Zr$_{2}$VAl$_{3}$ (R$\bar{3}$m), (21$\bar{3}$1) face; r²SCAN; work function φ: 3.81 eV
NbPd$_{6}$Ag (Cmmm), (2 0 1) face; r²SCAN; work function φ: 4.67 eV
InMo$_{6}$S$_{8}$ (R$\bar{3}$), (10$\bar{1}$1) face; r²SCAN; work function φ: 4.87 eV
Nb$_{3}$Ru$_{5}$B$_{2}$ (P4/mbm), (3 1 1) face; r²SCAN; work function φ: 4.39 eV
LaPt$_{4}$Ga$_{6}$ (P$\bar{6}$m2), (11$\bar{2}$2) face; r²SCAN+rVV10; work function φ: 4.07 eV
Rh3Sn4 (Pnma), (101) surface; r²SCAN; work function φ: 4.36 eV
Sc$_{2}$Fe$_{3}$Si (P6$_{3}$/mmc), (11$\bar{2}$0) face; r²SCAN; work function φ: 3.81 eV
Fe$_{3}$Ir (Fm$\bar{3}$m), (2 1 1) face; r²SCAN; work function φ: 4.29 eV
Sc$_{5}$Pd$_{2}$Ga$_{5}$ (Immm), (0 1 2) face; GGA-PBEsol; work function φ: 3.91 eV
ScMg$_{2}$Au$_{3}$ (P$\bar{3}$m1), (0001) face; r²SCAN; work function φ: 3.80 eV
Dy$_{2}$Ni$_{2}$Cu (Immm), (0 1 1) face, NM calculation; r²SCAN; work function φ: 2.94 eV
Sc$_{2}$TcSi$_{2}$ (P4/mbm), (2 0 1) face; r²SCAN; work function φ: 4.14 eV
Pd$_{8}$Au$_{2}$Al (C2/m), (1 1 2) face; r²SCAN; work function φ: 5.12 eV
Ta$_{3}$Mo (Immm), (1 1 0) face; r²SCAN; work function φ: 4.24 eV
TaFeGe (Pnma), (101) surface, no spin; GGA-PBEsol; work function φ: 4.30 eV
NiPdSb$_{6}$ (C2/m), (1 0 0) face, NM calculation; r²SCAN+rVV10; work function φ: 4.54 eV
Hf$_{4}$GaP (P4/mcc), (2 0 1) face; r²SCAN+rVV10; work function φ: 3.75 eV
Ba3MgO (Pm-3m), (310) surface; r²SCAN+rVV10; work function φ: 2.43 eV
NiP (Pbca), (1 1 1) face, NM calculation; r²SCAN; work function φ: 5.12 eV
Sc$_{4}$AgZn$_{3}$ (P4/mmm), (1 0 4) face; r²SCAN; work function φ: 3.88 eV
Mn$_{2}$Fe$_{5}$Al (R$\bar{3}$m), (12$\bar{3}$8) face; r²SCAN; work function φ: 4.06 eV
Zr$_{2}$Ta$_{3}$Ge$_{4}$ (P2$_{1}$/c), (1 0 $\bar{2}$) face; r²SCAN; work function φ: 3.72 eV
NbNi (R$\bar{3}$m), (10$\bar{1}$4) face; r²SCAN; work function φ: 4.29 eV
HfP (P-6m2), (11-20) surface; r²SCAN+rVV10; work function φ: 4.10 eV
BiScS$_{2}$ (P2$_{1}$/m), (1 1 $\bar{1}$) face; r²SCAN; work function φ: 4.34 eV
Th$_{5}$Pd$_{2}$ (C2/c), (1 1 $\bar{1}$) face; r²SCAN; work function φ: 3.29 eV
Zr$_{5}$NbC$_{6}$ (C2/m), (1 3 1) face; r²SCAN; work function φ: 3.70 eV
La3Ru8B6 (Fmmm), (111) surface; r²SCAN; work function φ: 3.27 eV
Ta$_{3}$C$_{2}$ (P$\bar{3}$m1), (0001) face; r²SCAN; work function φ: 4.91 eV
ZrPt (Cmcm), (010) surface; r²SCAN; work function φ: 3.79 eV
Zr$_{5}$Hg$_{3}$ (P4/mmm), (1 0 4) face; r²SCAN; work function φ: 4.20 eV
Ta$_{3}$Re (Fm$\bar{3}$m), (1 1 0) face; r²SCAN; work function φ: 4.74 eV